Simulation summary

[r2SCAN+rVV10] (121̄) monoclinic CaYGaGeO₆ surface (Pm, #6): surface energy γ = 1.67 J m-2
[r2SCAN+rVV10] orthorhombic NaThAgPo₃ (Pnma, #62), no spin: V/N = 31.8 Å³/atom
[r2SCAN+rVV10] triclinic CuIn₅Al₄F₃₀ (P1̄, #2): ΔEf = -3.15 eV/atom
[r2SCAN+rVV10] Sc3HfC3 (I4132) (remark: the magnetic order is undecided): magnetization M = 0.14 μB per atom
[r²SCAN] triclinic Os₂Be₂AlSiH (P1, #1): ΔEf = -0.32 eV/atom
[r²SCAN] tetragonal Ba₄Cu₂OSe₂F₄ (P4̄m2, #115): V/N = 21.3 Å³/atom
[GLLB-SC] cubic LiIn₅Se₄S₄ (F4̄3m, #216): calculated ΔEg (smallest vertical gap minus band gap, GLLB-SC) = 0.10 eV
[r²SCAN] (116) tetragonal DyRh₂B₂ surface (I4/mmm, #139): surface energy γ = 1.85 J m-2